Computed values

| Crystal | Space group | System | Method | Remark | Result |
|---|---|---|---|---|---|
| Ta4N5 | I4/m | r2SCAN structure | r2SCAN + spin-orbit coupling | - | ballistic conductance per unit area across the (001) plane 0.749 ×10¹⁵ S/m²; ballistic conductance per unit area across the (100) plane 0.242 ×10¹⁵ S/m²; ballistic conductance per unit area across the (110) plane 0.250 ×10¹⁵ S/m²; ballistic conductance per unit area across the (101) plane 0.680 ×10¹⁵ S/m²; ballistic conductance per unit area across the (111) plane 0.629 ×10¹⁵ S/m² |
| L12 Pt3Ag | Pm-3m | - | RPBE | not checked against measurements | ballistic conductance per unit area across the (001) plane 1.05 ×10¹⁵ S/m²; ballistic conductance per unit area across the (110) plane 1.05 ×10¹⁵ S/m²; ballistic conductance per unit area across the (111) plane 1.02 ×10¹⁵ S/m²; average Sharvin conductance per unit area over all plane orientations 1.06 ×10¹⁵ S/m² |
| cubic Li2AuTl | F-43m | structure optimized with r2SCAN | r²SCAN | the lattice has imaginary phonons at 295 K in one or more functionals | ballistic conductance per unit area across the (001) plane 0.708 ×10¹⁵ S/m²; ballistic conductance per unit area across the (110) plane 0.696 ×10¹⁵ S/m²; ballistic conductance per unit area across the (111) plane 0.711 ×10¹⁵ S/m² |
| rhombohedral La3Pt2 | R-3 | structure optimized with r2SCAN | HSE | - | ballistic conductance per unit area across the (0001) plane 0.269 ×10¹⁵ S/m²; ballistic conductance per unit area across the (10-10) plane 0.254 ×10¹⁵ S/m²; ballistic conductance per unit area across the (11-20) plane 0.257 ×10¹⁵ S/m²; ballistic conductance per unit area across the (10-11) plane 0.257 ×10¹⁵ S/m² |
| hcp Re | P63/mmc | - | GGA-PBEsol | not checked against measurements; the lattice has imaginary phonons at 295 K in one or more functionals | ballistic conductance per unit area across the (0001) plane 1.54 ×10¹⁵ S/m²; ballistic conductance per unit area across the (10-10) plane 1.16 ×10¹⁵ S/m²; ballistic conductance per unit area across the (11-20) plane 1.16 ×10¹⁵ S/m²; ballistic conductance per unit area across the (10-11) plane 1.26 ×10¹⁵ S/m²; average Sharvin conductance per unit area over all plane orientations 1.29 ×10¹⁵ S/m² |
| orthorhombic LiCa2Ge3 | Pnnm | r2SCAN-relaxed structure, c < a < b | HSE | - | ballistic conductance per unit area across the (001) plane 0.305 ×10¹⁵ S/m²; ballistic conductance per unit area across the (100) plane 0.120 ×10¹⁵ S/m²; ballistic conductance per unit area across the (010) plane 0.0409 ×10¹⁵ S/m²; ballistic conductance per unit area across the (110) plane 0.0915 ×10¹⁵ S/m²; ballistic conductance per unit area across the (101) plane 0.286 ×10¹⁵ S/m²; ballistic conductance per unit area across the (011) plane 0.284 ×10¹⁵ S/m² |
| hexagonal LaPdHg | P-62m | structure optimized with r2SCAN | HSE | - | ballistic conductance per unit area across the (0001) plane 0.532 ×10¹⁵ S/m²; ballistic conductance per unit area across the (10-10) plane 0.329 ×10¹⁵ S/m²; ballistic conductance per unit area across the (11-20) plane 0.330 ×10¹⁵ S/m²; ballistic conductance per unit area across the (10-11) plane 0.496 ×10¹⁵ S/m² |
| Heusler Ni2ZnGe | - | - | LAK | not checked against measurements | ballistic conductance per unit area across the (001) plane 1.05 ×10¹⁵ S/m²; ballistic conductance per unit area across the (110) plane 1.04 ×10¹⁵ S/m²; ballistic conductance per unit area across the (111) plane 1.05 ×10¹⁵ S/m²; average Sharvin conductance per unit area over all plane orientations 1.04 ×10¹⁵ S/m² |
| D03 LaMg3 | - | structure optimized with r2SCAN | r2SCAN + spin-orbit coupling | - | ballistic conductance per unit area across the (001) plane 0.416 ×10¹⁵ S/m²; ballistic conductance per unit area across the (110) plane 0.434 ×10¹⁵ S/m²; ballistic conductance per unit area across the (111) plane 0.439 ×10¹⁵ S/m² |
| cubic LiIrIn2 | Fm-3m | structure optimized with r2SCAN | GGA-PBEsol | - | ballistic conductance per unit area across the (001) plane 0.783 ×10¹⁵ S/m²; ballistic conductance per unit area across the (110) plane 0.758 ×10¹⁵ S/m²; ballistic conductance per unit area across the (111) plane 0.770 ×10¹⁵ S/m² |
| LuZnSn2 | P4/nmm | r2SCAN structure | HSE | - | ballistic conductance per unit area across the (001) plane 0.408 ×10¹⁵ S/m²; ballistic conductance per unit area across the (100) plane 0.591 ×10¹⁵ S/m²; ballistic conductance per unit area across the (110) plane 0.546 ×10¹⁵ S/m²; ballistic conductance per unit area across the (101) plane 0.568 ×10¹⁵ S/m²; ballistic conductance per unit area across the (111) plane 0.537 ×10¹⁵ S/m² |
| orthorhombic Mo2C | - | crystal structure from r2SCAN, cell edges a, c, b in order of increasing length | LAK | - | ballistic conductance per unit area across the (001) plane 0.751 ×10¹⁵ S/m²; ballistic conductance per unit area across the (100) plane 0.735 ×10¹⁵ S/m²; ballistic conductance per unit area across the (010) plane 0.582 ×10¹⁵ S/m²; ballistic conductance per unit area across the (110) plane 0.699 ×10¹⁵ S/m²; ballistic conductance per unit area across the (101) plane 0.756 ×10¹⁵ S/m²; ballistic conductance per unit area across the (011) plane 0.694 ×10¹⁵ S/m² |
| jacutingaite (HgPt2Se3) | - | structure optimized with r2SCAN | GGA-PBEsol | - | ballistic conductance per unit area across the (0001) plane 0.0805 ×10¹⁵ S/m²; ballistic conductance per unit area across the (10-10) plane 0.120 ×10¹⁵ S/m²; ballistic conductance per unit area across the (11-20) plane 0.120 ×10¹⁵ S/m²; ballistic conductance per unit area across the (10-11) plane 0.0974 ×10¹⁵ S/m² |
| hexagonal HfOsP | P-62m | structure optimized with r2SCAN | HSE | - | ballistic conductance per unit area across the (0001) plane 0.595 ×10¹⁵ S/m²; ballistic conductance per unit area across the (10-10) plane 0.297 ×10¹⁵ S/m²; ballistic conductance per unit area across the (11-20) plane 0.294 ×10¹⁵ S/m²; ballistic conductance per unit area across the (10-11) plane 0.530 ×10¹⁵ S/m² |
| orthorhombic OsB2 | Pmmn | r2SCAN structure, axes a < c < b | LAK | - | ballistic conductance per unit area across the (111) plane 0.469 ×10¹⁵ S/m² |
| fluorite-type PtSn2 | Fm-3m | r2SCAN structure | r²SCAN | - | ballistic conductance per unit area across the (001) plane 0.476 ×10¹⁵ S/m²; ballistic conductance per unit area across the (110) plane 0.507 ×10¹⁵ S/m²; ballistic conductance per unit area across the (111) plane 0.538 ×10¹⁵ S/m² |